Calculated properties

r2SCAN on HSE06 geometries predicts that Mo_Ge in argutite (germanium dioxide) (charge 0, spin 1, about D2h symmetry, nucleus: Ge with 6 O at 1.88 to 1.90 Å, 3.45 Å from the atom with the most spin, mean of 4 alike) has a quadrupole coupling eQVzz/h of ⁷³Ge of 13.0 MHz and a net spin on the atom (in its Voronoi cell) of 0.005 electrons.